Calculated properties

crystal	space group	method	result
SiPN₃	Cm, no. 8	DFT-r2SCAN	volume 11.0 Å³ per atom
Li10O3I4	C2/m	DFT-PBE	magnetic moment 0.00 μB per atom
ScHf₉Ir₃Si	P6₃/mmc, no. 194	DFT-r2SCAN	density 13.65 g/cm³; energy above competing phases 139 meV/atom; cohesive energy 6.80 eV/atom; states at Fermi level 0.93 per eV per atom
Cs2MnPdCl6	I4/mmm	r2SCAN+U+rVV10	volume 26.9 Å³ per atom